Simulation summary

Within GGA-PBEsol, monoclinic Hf₅ZrCO₂ [Cm] is found to have an electronic density of states near the Fermi level (within about 0.4 eV) of 0.742 states/eV per atom, an arithmetic mean of the Voigt and Reuss shear moduli of 82.01 GPa, an aggregate Young's modulus Y (VRH) of 213.6 GPa, a highest zone-center phonon frequency of the computed cell of 591.7 cm-1, a ΔE_mix vs. P-31m Zr₆CO₂ and P-31m Hf₆CO₂ of -0.336 meV atom⁻¹ and a Poisson's ratio (Hill) of 0.302.

Within MACE-MPA-0+D3(BJ) (machine-learned potential), monoclinic LuHOSe [P2₁/m] is found to have a V/N of 15.3 Å3/atom.

cubic Cr₃Co [Pm-3n] was studied in r²SCAN, where its electronic density of states near the Fermi level (within about 0.4 eV) equals 0.921 states/eV per atom, its DOS spin polarization near EF equals 4.73 % and its maximum atom-resolved spin moment equals 1.420 μB.

Within HSE, the (001) face of tetragonal TaAuAl [P4/nmm] (d_slab = 8.7 Å) is found to have a calculated Eg of 0.00 eV.

Hg replacing Zn (Hg_Zn) in tetragonal PtCu₆Zn [P4/mmm] (1 of 4 replaced) was studied in HISS, where its electronic density of states near the Fermi level (within about 0.4 eV) equals 0.212 states/eV per atom.

orthorhombic YGe [Pnma] was studied in HSE, where its calculated Eg equals 0.00 eV. When YGe (Cmcm) is measured, the band gap is 0 eV (metallic, no gap).

Within optPBE-vdW, monoclinic HfZr₂Se₂Te₄ [Cm] is found to have a V/N of 30.4 Å3/atom.

Ge replacing B (Ge_B) in tetragonal RbBC₄N₄ (rubidium tetracyanoborate) [I4₁/a] (1 of 4 replaced) was studied in PET-OMat-S (machine-learned potential) (remark: doubtful: the cell's symmetry or starting geometry may have kept it from a lower structure), where its substitutional energy equals 3.29 eV.